Calculated properties

Task: estimate the PET-OMat-S (machine-learned potential) result for Hg2ZnTe3 in Imm2.
Answer: mean atomic volume 34.3 A^3/atom

Q: What does PBEsol give for a neutral Fe vacancy in ilmenite TiFeO3 in R-3 (40-atom cell, from the pure elements)?
A: The formation enthalpy is 0.29 eV.

Task: estimate the PET-OMat-S (machine-learned potential) result for a neutral vacant Na site (VNa) (11-fold site) in Na3CuO2 in Ibam (24-site supercell, all Δμ = 0 relative to the elemental phases).
Answer: formation enthalpy 1.31 eV

Q: What does RPBE give for BaSrZr2O6 in Fm-3m?
A: The CBM effective mass is 0.52 m0.

Task: estimate the HSE06@PBE result for a sheet of ZrPtS2Se2 in Pm (1 layer).
Answer: calculated minimum vertical band gap 1.763 eV

Task: estimate the PBEsol result for CaHgF2I2 (11-20) in R-3m (5.9 Å thin film).
Answer: mean distance to the closest neighbouring atom 2.404 angstrom, film thickness (nucleus to nucleus) 5.336 angstrom and minimum distance between any two atoms 2.150 angstrom

Q: What does PBEsol give for TiSi (100) in Cmmm (7.3 Å thin film)?
A: The workfunction is 3.94 eV.

Task: estimate the rev-vdW-DF2 result for the (010) surface of TaNbAl6 in C2/m (9.6 Å film) (remark: doubtful: it includes the strain energy of another functional's geometry).
Answer: surface energy σ 2.16 J m⁻²

Task: estimate the HSE06@PBE result for Al4GeO8 (001) in C2/m (22.8 Å thin film).
Answer: ionization energy 7.94 eV

Q: What does PBE give for Mg6GaAl3O12 in Cm?
A: The mean interatomic distance between magnesium and its 4 nearest neighbouring atoms is 1.963 angstrom.

Task: estimate the GLLB-SC result for a 2D slab of WMoTe4 in C2/m (1-layer slab).
Answer: calculated energy gap 1.57 eV

Task: estimate the PBE result for BaSrF2I2 (11-20) in R-3m (8.5 Å thin film) (remark: doubtful: it includes the strain energy of another functional's geometry).
Answer: surface energy σ -0.01 J m⁻²

Q: What does r2SCAN give for B incorporated on the Zn sublattice in ScZnInO₄ in R3m (substitution level 1/4)?
A: The substitution energy is 0.23 eV.

Q: What does LDA give for ZrCuSiAs (100) in P4/nmm (3.6 Å thin film)?
A: The workfunction is 4.95 eV.

Task: estimate the PBE result for CsCl-type CsH (110) (10.9 Å thin film).
Answer: ionization energy 2.84 eV

Q: What does HSE06@PBE give for rock salt BaSe (110) (9.4 Å thin film)?
A: The calculated energy gap is 2.83 eV.
In the lab, bulk BaSe (Fm-3m) shows a band gap of 3.7 eV.